Simulation summary

## 4H-SiC (space group P63mc), interstitial C, 4H polytype, charge -1, spin 1/2, about Cs symmetry, nucleus: C with 4 Si at 1.86 to 1.89 Å, 2.79 Å from the atom with the most spin, mean of 2 alike
HSE results
principal ¹³C hyperfine value (smallest in size): 13.9 MHz
principal ¹³C hyperfine value (middle in size): 14.0 MHz
principal ¹³C hyperfine value (largest in size): 21.4 MHz
core-polarization part of the isotropic ¹³C hyperfine coupling: -1.98 MHz